Computed values

* CsSrCdF6 in Imma: DFT-r2SCAN average QTAIM atomic volume of Cs 36.5 Å³, average QTAIM atomic volume of Sr 17.1 Å³, average QTAIM atomic volume of Cd 13.4 Å³, average QTAIM atomic volume of F 16.8 Å³
* K3CrBrF6 in Pbam, no. 55: r2SCAN+U average QTAIM atomic volume of K 20.7 Å³, average QTAIM atomic volume of Cr 6.3 Å³, average QTAIM atomic volume of Br 39.3 Å³, average QTAIM atomic volume of F 16.5 Å³